Computed values

diamond (C), (111) surface, d_slab = 10.3 Å, hydrogen termination
functional: GGA-PBE
ionisation energy: 3.6 eV

CdI2-type HfSe2, atomically thin sheet, layer count 4
functional: GGA-PBE
ionisation energy: 5.5 eV

Li2NbBiO6 [R-3], (11-20) surface, 7.8 Å film
functional: GGA-PBEsol
ionisation energy: 7.0 eV

monoclinic ordered Sc0.25Al0.75N (010) [No. 8], thickness t = 6.5 Å
functional: LDA
ionisation energy: 5.3 eV

6H-CdI2 [P3m1], sheet, 2 layers
functional: PBEsol+D3(BJ)
ionisation energy: 6.1 eV

AcN [P63mc], (10-10) surface, 3.7 Å film
functional: r²SCAN
ionisation energy: 1.9 eV

trigonal ordered Ga0.5Al0.5As (11-20) [No. 156], thickness t = 10.1 Å
functional: GGA-PBE
ionisation energy: 5.3 eV

AlN, atomically thin sheet
functional: GGA-PBE
ionisation energy: 5.3 eV

cubic SrH2 (311) [No. 225], thickness t = 10.6 Å
functional: HSE06@PBE
ionisation energy: 4.5 eV

orthorhombic SiO2 (110) [No. 20], thickness t = 4.3 Å
functional: r²SCAN
ionisation energy: 8.8 eV
observed: SiO2 (amorphous): ionisation energy 9.4 eV

pseudobrookite MgTi2O5 (001), thickness t = 5.1 Å
functional: RPBE
ionisation energy: 5.6 eV

wolframite-type ScNbO4 (001), thickness t = 10.1 Å
functional: HSE06
ionisation energy: 7.8 eV

orthorhombic GaAl2As3 (010) [No. 44], thickness t = 6.0 Å
functional: GGA-PBEsol
ionisation energy: 5.2 eV

CdZnTe2 [P3m1], (11-20) surface, 4.5 Å film
functional: PBE+D3(BJ)
ionisation energy: 5.5 eV

rhombohedral Pt3SeS5 [No. 146], atomically thin sheet, layer count 2
functional: r²SCAN+rVV10
remark: doubtful
ionisation energy: 5.9 eV

monoclinic W2MoS3Se3 [No. 8], atomically thin sheet, 1L
functional: optB86b-vdW
remark: doubtful
ionisation energy: 5.7 eV

monoclinic Sn3V2O8 [No. 5], atomically thin sheet, 1L
functional: rev-vdW-DF2
ionisation energy: 5.8 eV

orthorhombic ordered SnS0.5Se0.5 [No. 38], atomically thin sheet, layer count 2
functional: HSE06@PBE
remark: doubtful
ionisation energy: 4.4 eV

In2AlGa3Se4S2, atomically thin sheet
functional: GGA-PBEsol
remark: doubtful
ionisation energy: 5.9 eV

BN [P-6m2], sheet, 3 layers
functional: HSE06@PBE
ionisation energy: 6.6 eV

WSSe [Cm], sheet, 2 layers
functional: r²SCAN+rVV10
remark: doubtful
ionisation energy: 5.5 eV

1T-HfS2 [P-3m1], sheet, 5 layers
functional: vdW-DF2
ionisation energy: 6.7 eV

orthorhombic Sc2AlN3 (001) [No. 71], thickness t = 9.2 Å
functional: GGA-PBEsol
ionisation energy: 3.3 eV

tetragonal Cd3F2Br4 (100) [No. 139], thickness t = 12.2 Å
functional: GGA-PBE
ionisation energy: 7.0 eV